1. Nb₂AlC MAX phase (space group P6₃/mmc, hexagonal): r²SCAN atomic volume 14.6 Å³/atom
2. PbRu2O6 (space group P-31m): r²SCAN atomic volume 13.5 Å³/atom